DFT results

Task: estimate the vdW-DF3-opt2 result for Ni$_{3}$InSnS$_{2}$ (nickel indium tin sulfide) in R-3m, no. 166 (ε$_{biax}$ = +1.5% in the (0001) plane).
Answer: density of states within about 0.2 eV of the Fermi level 0.531 states/eV per atom

Q: What does rVV10 give for CoMnO$_{2}$F$_{2}$ in Cmmm, no. 65 (at the lattice parameters of CrMnO$_{2}$F$_{2}$)?
A: The density of states within about 0.2 eV of the Fermi level is 0.717 states/eV per atom, the spin polarisation near the Fermi level is 11.84 % and the largest spin moment on one atom is 3.294 μB.